DFT results

Pt2Co3Ni3 (P4mm), on the lattice of Fe2Co3Ni3 / LAK / density of states within about 0.2 eV of the Fermi level 0.745 states/eV per atom / spin polarisation near the Fermi level -66.95 % / largest spin moment on one atom 2.010 μB
GeTe (#216) / PET-MAD-S 1.6 (machine-learned potential) / formation energy 0.2 eV per atom; vs lab value: GeTe (R3m): formation enthalpy -7.8 kcal/mol, or -0.169 eV/atom (298 K)